MoOCl2/Mo(111) by rev-vdW-DF2 => change in zero-point energy upon adsorption 0.04 eV, sum of net atomic Bader charges over the adsorbate -1.43 e, ΔΦ upon adsorption (1 adsorbate per 1.2 nm²) 0.40 eV, highest adsorbate normal-mode frequency (harmonic approximation) 510 cm^-1
BCl3/W(110) by rev-vdW-DF2 => change in zero-point energy upon adsorption -0.01 eV, sum of net atomic Bader charges over the adsorbate -0.86 e, ΔΦ upon adsorption (1 adsorbate per 1.14 nm²) -0.31 eV, highest adsorbate normal-mode frequency (harmonic approximation) 580 cm^-1